r2SCAN+rVV10 predicts that Tl3USe3 (P21/m) has a 6s-projected electron count per Tl site in the occupied bands of 1.8, an EF-referenced center of mass of the occupied Tl 6s partial DOS of -6.04 eV, a 6p-projected electron count per Tl site in the occupied bands of 1.1, a 6d-projected electron count per U site in the occupied bands of 2.1, a 5f-projected electron count per U site in the occupied bands of 3.1 and an EF-referenced center of mass of the occupied U 5f partial DOS of -0.73 eV.
r2SCAN gives AlLa2Pd6 (R-3m) a formation energy per atom of -0.89 eV atom⁻¹.
r2SCAN+rVV10 shifted to the HSE06 gap gives Sr5As3F (I4/mcm) a zero-frequency electronic refractive index of 2.76, a high-frequency dielectric constant ε∞ of 7.64, a n at 589 nm of 3.33, a Δn (long-wavelength limit) of 0.066, a Δn at 589 nm of 0.059 and an optical absorption edge at 1 μm⁻¹ (direct transitions only) of 1.66 eV.
HSE06 gives Ag4NiO6Te (P-1) a calculated Eg of 1.47 eV.
r2SCAN+U gives AlMg30MnO32 (P4/mmm) an average volume per atom of 9.3 A^3/atom.
r2SCAN gives Mo5W4 (I4/mmm) a 5d-projected electron count per W site in the occupied bands of 4.8, an EF-referenced center of mass of the occupied W 5d partial DOS of -3.16 eV, a 4d-projected electron count per Mo site in the occupied bands of 5.2 and an EF-referenced center of mass of the occupied Mo 4d partial DOS of -3.06 eV.
r2SCAN gives CmAsO3 (P21/m) an average volume per atom of 13.4 A^3/atom.
HSE06 predicts that I2S2SmY (Pmm2) (remark: 4f levels left out) has a calculated Eg of 3.49 eV.
r2SCAN predicts that S6ScY5 (C2/m) has an unscreened Drude plasma energy of 6.17 eV, a lowest bare plasma energy over all polarisations of 6.04 eV, a lowest-energy plasmon of 3.04 eV, a photon-energy span of the clear window above the plasmon of 0.00 eV, a Q_LSP (−ε′/ε″) at 633 nm of 3.6 and an absorptance averaged over the solar spectrum in the opaque limit of 22 %.
r2SCAN shifted to the HSE06 gap gives CuZnP2O7 (P-1) a refractive index (589 nm, nearly ⊥ ab plane) of 1.64, an index of refraction at 589 nm along a principal axis tilted 10° from b of 1.74 and an a-axis refractive index at 589 nm of 1.74.
r2SCAN gives NiPd2Zr (P4/mmm) a magnitude of CQ(Ni) of 15.3 MHz, a highest NQR transition frequency for Ni of 7.65 MHz, an electric field gradient Vzz at Pd of -8.64 ×10²¹ V/m², an asymmetry parameter η of the Pd EFG tensor of 0.27, a magnitude of CQ(Pd) of 138 MHz and a highest NQR transition frequency for Pd of 40.8 MHz.
r2SCAN+rVV10 predicts that Br2Fr3I (P-3m1) has an E_above_hull of 58 meV/atom, a calculated density of 4.99 g/cm³ and an E_form (SOC) of -1.848 eV atom⁻¹.